Computed values

| Formula | Symmetry | System | Functional | Poynting-vector walk-off ρ (optimal PM direction, λ = 1064 nm) [°] | Birefringence (λ = 1064 nm) | Shortest wavelength generated by phase-matched frequency doubling [nm] |
|---|---|---|---|---|---|---|
| ScSn2NbO6 | R3m | wavelength: 1064 | crystal optics for second-harmonic generation (r2SCAN+rVV10's bands, shifted to HSE06's gap) | 2.5 | 0.126 | 489 |